First-principles data

Task: estimate the r2SCAN+rVV10 result for the band of the bend of OH bonded to Si (mixed with the motion of the slab's own bonds; the lower in wavenumber of 2 such; one mode per cell) at the reacting site before the step O-H* + Si2Cl6 → O-Si(SiCl3)Cl2* + HCl (SiCl3 = trichlorosilyl) on a-SiO2 terminated by OH at an areal density of 4.1 nm⁻² (cell area 1.5 nm²) (remark: such values missed their lab check in r2SCAN+rVV10; one small patch, and a learned potential made the glass; less sure, as it couples to atoms that were held).
Answer: harmonic vibrational frequency 830 cm⁻¹

Task: estimate the HISS result for tungsten on the aluminum site in α-Al2O3 (net magnetization 0 μB (q = +3), 1 μB (q = +2)) (remark: a lower state was found; this method missed its lab check).
Answer: (3+/2+) level relative to the valence band maximum 2.68 eV and (3+/2+) level's depth below the conduction band minimum 6.76 eV

Q: What does harmonic transition-state theory on rev-vdW-DF2 give for the decomposition of surface-bound (CH3)3CNH2 to surface-bound CH3C(CH2)(CH3)NH2 and H on Rh(111) with 7.9 coadsorbed CO per nm² (surface cell area 1.01 nm²) (remark: this method missed its lab check on clean surfaces' barriers; may be too fast, as any rise to the separated fragments isn't counted)?
A: The log10 of the forward rate constant in s⁻¹ at 200 °C is 6.5, the log10 of the forward rate constant in s⁻¹ at 300 °C is 7.6 and the log10 of the forward rate constant in s⁻¹ at 400 °C is 8.3.

Task: estimate the harmonic transition-state theory on RPBE//rev-vdW-DF2 result for the formation of AlCl2* and Cl* from AlCl3* on the Al/Co-terminated CoAl(110) slab with PF3 preadsorbed at a surface density of 3.3 nm⁻² (surface cell area 0.91 nm²) (remark: may be too fast, as any rise to the separated fragments isn't counted; further bonds break past the saddle).
Answer: log10 of the forward rate constant in s⁻¹ at 200 °C 8.4, log10 of the forward rate constant in s⁻¹ at 300 °C 9.2, log10 of the forward rate constant in s⁻¹ at 400 °C 9.8 and common logarithm of the reaction probability per surface collision from the gas phase at 300 °C, layer blocking not included -6.0

Q: What does DFT (r2SCAN) give for Al3Ti (space group I4/mmm, #139) (D0₂₂, uniaxial tension along [100], other stresses relaxed)?
A: The minimum Ti–Al distance at maximum stress among atoms that are neighbors in the unstrained crystal is 2.79 Å, the largest separation of initially neighbouring titanium and aluminum atoms at the highest stress reached is 3.05 Å, the d_min(Al–Al) at peak stress (neighbor pairs of the unstrained lattice) is 2.8 Å and the largest separation of initially neighboring aluminum atoms at the highest stress reached is 3.03 Å.

Task: estimate the PBEsol on r2SCAN+rVV10 geometries result for a freestanding (111)-oriented ZrO2 thin film 6 cation layers thick, cut from the ferroelectric orthorhombic Pca2_1 phase (polar axis ∥ c, per 1×2 cell (92 Å²): 2 adsorbed OH⁻ (+P face), 2 adsorbed H⁺ (−P face), 1 Si_Zr (outermost cation layer, −P face)) (remark: not checked against measurements).
Answer: silicon doping energy ΔE for film + SiO2 (α-cristobalite) → doped film + ZrO2 (monoclinic) 0.692 eV per Si

Q: What does RPBE + transition-state theory with a kT/h prefactor give for a near-interface Si dangling bond backed by three O, SiO2 on Si(110) (4.3 Å into the amorphous SiO2 from interface 2, total charge 0, reaction: Si-H + HF → Si-F + H2) (remark: one path at one site in one model; not checked against measurements)?
A: The log10 of the ZPE-corrected reverse rate constant in s⁻¹ at 125 °C is -19.1 and the log10 of the ZPE-corrected reverse rate constant in s⁻¹ at 400 °C is -5.8.

Q: What does ωB97M-V//ωB97X-D3(BJ) give for gaseous Cr(CO)4(NH3) (name: amminetetracarbonylchromium) (remark: a ground state's spin is unsure)?
A: The E(cation, optimized) − E(cation, neutral geometry) is -0.66 eV.